Calculations on a two-dimensional (2D) nanosheet of MoS$_2$ (in-plane ε$_{xx}$ = ε$_{yy}$ = +1.2%) with WC yield a VBM depth below vacuum of 5.93 eV.
With HSE06, we obtain for a two-dimensional (2D) nanosheet of SnO (in-plane ε$_{xx}$ = ε$_{yy}$ = +1%) a VBM depth below vacuum of 5.97 eV.
Calculations on a two-dimensional (2D) nanosheet of Bi$_5$SbSeTe$_8$ (in-plane ε$_{xx}$ = ε$_{yy}$ = -1%) with MS2 yield a VBM depth below vacuum of 5.24 eV.
Calculations on a sheet of HfSSe with PW91 yield a VBM depth below vacuum of 5.77 eV.
With HSEsol, we obtain for a two-dimensional (2D) nanosheet of Al$_6$Se$_5$S (in-plane ε$_{xx}$ = ε$_{yy}$ = +2%) a VBM depth below vacuum of 6.43 eV.
With LDA, we obtain for a sheet of HfSe2 (+0.8% uniaxial strain in its plane, at right angles to a shortest lattice vector) a VBM depth below vacuum of 5.58 eV.
Calculations on a two-dimensional (2D) nanosheet of Mg$_2$Cd$_2$I$_5$Cl$_3$ (in-plane ε$_{xx}$ = ε$_{yy}$ = +1%) with HSE06 yield a VBM depth below vacuum of 6.82 eV.
Calculations on a two-dimensional (2D) nanosheet of GeSb$_2$Se$_2$Te$_2$ (ε = +2.25% along the shortest lattice translation, zero transverse strain) with LAK (remark: doubtful) yield a VBM depth below vacuum of 5.77 eV.
Calculations on a two-dimensional (2D) nanosheet of SnSe (in-plane ε$_{xx}$ = ε$_{yy}$ = +1%) with PW91 yield a VBM depth below vacuum of 4.57 eV.
Calculations on a two-dimensional (2D) nanosheet of GaS (in-plane uniaxial ε = +0.5%, ⊥ shortest lattice translation) with HSE06@PBE yield a VBM depth below vacuum of 6.79 eV.
Calculations on a sheet of PtS2 (+4% biaxial strain in its plane) with PBE yield a VBM depth below vacuum of 6.26 eV.
With r2SCAN, we obtain for a two-dimensional (2D) nanosheet of WMoS$_3$Se (in-plane uniaxial ε = -0.8%, ⊥ shortest lattice translation) (remark: doubtful) a VBM depth below vacuum of 6.06 eV.
Calculations on a sheet of YTeI with PW91 (remark: doubtful) yield a VBM depth below vacuum of 6.30 eV.
Calculations on a two-dimensional (2D) nanosheet of WMoTe$_4$ with PBEsol yield a VBM depth below vacuum of 4.86 eV.
Calculations on a two-dimensional (2D) nanosheet of WMoS$_4$ (in-plane ε$_{xx}$ = ε$_{yy}$ = -1%) with PBEsol yield a VBM depth below vacuum of 5.85 eV.
With HSE06, we obtain for a two-dimensional (2D) nanosheet of TiS$_2$ a VBM depth below vacuum of 6.23 eV.